First-principles data

Task: estimate the PBEsol result for the hexagonal lanthana(0001) surface (P-3m1) (18.1 Å thin film).
Answer: ionization potential 5.52 eV

Q: What does PBE0@PBE give for the orthorhombic barium germanate(001) surface (P212121) (19.3 Å thin film)?
A: The ionization potential is 6.86 eV.

Q: What does HSE06@PBE give for the orthorhombic Cd3Se2S(010) surface (Cmc21) (7.4 Å thin film)?
A: The ionization potential is 6.37 eV.

Q: What does HSE06@PBE give for the β-NaFeO2-type zinc germanium nitride(100) surface (8.2 Å thin film)?
A: The ionization potential is 6.44 eV.

Q: What does r2SCAN+D3(BJ) give for the rhombohedral Ga2In3P3As2(11-20) surface (R3m) (8.2 Å thin film)?
A: The ionization potential is 5.34 eV.

Q: What does r2SCAN give for a (001) slab of trogtalite (cobalt diselenide) (5.8 Å thin film)?
A: The ionization potential is 5.19 eV.

Q: What does LDA give for the B3 titanium carbide(110) surface (10.0 Å thin film)?
A: The ionization potential is 3.88 eV.

Task: estimate the r2SCAN result for the trigonal titanium dioxide(10-11) surface (P3121) (3.9 Å thin film).
Answer: ionization potential 7.79 eV
Experimentally, TiO2 (anatase, I41/amd) has an ionisation energy of 7.3 eV (valence band maximum relative to vacuum).

Task: estimate the HSE06@PBE result for the α-gallium(III) oxide(0001) surface (9.1 Å thin film).
Answer: ionization potential 8.17 eV

Task: estimate the r2SCAN+rVV10 result for the (10-10) surface of wurtzite AlP (P63mc) (16.7 Å film).
Answer: ionization potential 5.91 eV

Task: estimate the PBEsol result for the rhombohedral ZnPbS2(11-20) surface (R3m) (5.8 Å thin film).
Answer: ionization potential 5.42 eV

Task: estimate the PBE+D3(BJ) result for a 2D form of monoclinic Sn5S7Se3 (Cm) (2 ML) (remark: doubtful).
Answer: ionization potential 6.12 eV

Q: What does PBEsol give for the monoclinic GeSiN2O(100) surface (P21) (9.6 Å thin film)?
A: The ionization potential is 6.79 eV.

Q: What does PBEsol give for the (100) surface of Si3CGe2 (I-4m2) (5.5 Å film, hydrogen-capped)?
A: The ionization potential is 4.14 eV.

Q: What does LDA give for a sheet of r-BN (R3m) (4 layers) (remark: doubtful)?
A: The ionization potential is 5.69 eV.

Task: estimate the HSE06@PBE result for the (11-20) surface of Cd2ZnSTe2 (P3m1) (4.3 Å film).
Answer: ionization potential 6.03 eV